With r²SCAN0, we obtain for Cs2RbTlCl4 [No. 139] (+2% uniaxial strain parallel to [001]) a calculated energy band gap of 5.96 eV.
Calculations on SnCd2Hg2Se5 [No. 119] with r²SCAN yield a V/N of 30.8 A^3/atom.
With PET-OMat-S (machine-learned potential), we obtain for Sc2AuIn [No. 123] (pressure: 1 GPa) a lowest zone-centre optic mode frequency (negative when imaginary) of 68.82 cm⁻¹.
With PET-MAD-S 1.6+D3(BJ) (machine-learned potential), we obtain for Rb2AgAuSe2 [P-6m2] an isotropic shear modulus μ (Hill approximation) of 19.55 GPa, a Young's modulus (Voigt–Reuss–Hill average) of 49.60 GPa, a C11 of 84.19 GPa, a C12 of 38.50 GPa, a C13 of 16.82 GPa and a C33 of 40.35 GPa.
With r²SCAN+SOC, we obtain for TaNbMo6 [No. 123] a V/N of 16.1 A^3/atom.
With r²SCAN+D4, we obtain for InAsO4 [No. 141] a conduction-band effective mass of 0.25 mₑ.
With SevenNet-0 (machine-learned potential), we obtain for SrCdIn2Sn [No. 107] a C44 of 2.11 GPa, a Poisson's ratio (Voigt–Reuss–Hill average) of 0.455, a longitudinal wave velocity of the polycrystalline aggregate of 2.435 km/s, a speed of sound (shear waves, polycrystal) of 0.700 km/s and a θD^el of 76.63 K.
Calculations on SiGe [P-6m2] (+1% biaxial strain in the (0001) plane) with LDA yield a calculated minimum direct band gap of 0.317 eV.
With PBEsol, we obtain for Zn2GeSiN4 [No. 82] a formation energy of -0.62 eV atom⁻¹.
With vdW-DF2, we obtain for LaAgOSe [No. 129] (uniaxially strained by +2% along [001], zero transverse strain) (remark: without LO-TO splitting) a maximum zone-center phonon frequency (no LO-TO splitting) of 401 cm⁻¹.
Calculations on Ca2Si3 [No. 71] with LDA (VWN) yield a calculated energy band gap of 0.00 eV.
With HSE06, we obtain for Ca2GeO4 [No. 55] a calculated minimum direct band gap of 4.725 eV.
With HSE06+D3, we obtain for B2BrI5 [No. 6] a lowest zone-centre optic mode frequency (negative when imaginary) of 17.77 cm⁻¹.
With r²SCAN+rVV10, we obtain for Sn3TeSe5 [No. 146] a length of lattice vector a of 6.712 Å, a unit-cell parameter c of 19.00 Å, a crystal density of 5.902 g/cm³, an average nearest-neighbor distance of 2.733 Å, a shortest Sn–neighbor distance in the first coordination shell of 2.711 Å and a longest center-to-vertex distance in the Sn coordination polyhedron of 2.901 Å.
With PET-OMat-S (machine-learned potential), we obtain for BaPdO3 [P63mc] (+2.4% uniaxial strain along [11-20], other dimensions held) a total energy per atom referenced to zero strain of 2.856 meV per atom and a uniaxial stress σ (positive in tension) of 2.292 GPa.
With HSE06, we obtain for MoPt3 [No. 139] (remark: without LO-TO splitting) a maximum zone-center phonon frequency (no LO-TO splitting) of 190 cm⁻¹.